First-principles data

Task: estimate the PBE+D3(BJ) result for tetradymite-type Sb2SeTe2 (space group R-3m) (under biaxial strain of -0.75% in the (0001) plane).
Answer: strain perpendicular to the (0001) plane 0.799 %

Task: estimate the DFT-PBE result for α-germanium nitride (under biaxial strain of -1.6% in the (0001) plane).
Answer: strain perpendicular to the (0001) plane 1.020 %

Q: What does DFT-PBEsol give for Zr4CN3 (space group R-3m) (-2.4% biaxial strain in the (0001) plane)?
A: The strain perpendicular to the (0001) plane is 1.805 %.

Task: estimate the DFT-PBEsol result for wurtzite indium phosphide (space group P63mc) (under biaxial strain of +2% in the (0001) plane).
Answer: strain perpendicular to the (0001) plane -1.089 %

Task: estimate the DFT-PBE result for Al2 Ga4 N5 P1 (space group P3m1) (under biaxial strain of -1.2% in the (0001) plane).
Answer: strain perpendicular to the (0001) plane 0.583 %

Q: What does PBE+D3(BJ) give for Hf3 S4 Se4 Zr1 (space group P3m1) (under biaxial strain of +2.4% in the (0001) plane)?
A: The strain perpendicular to the (0001) plane is -1.034 %.

Q: What does DFT-PBEsol give for Cu2 O4 Sn1 Zn1 (space group P-3m1) (under biaxial strain of -1.5% in the (0001) plane)?
A: The strain perpendicular to the (0001) plane is 1.053 %.

Task: estimate the DFT-PBEsol result for Ga2AlP3 (space group P3m1) (-1.2% biaxial strain in the (0001) plane).
Answer: strain perpendicular to the (0001) plane 0.604 %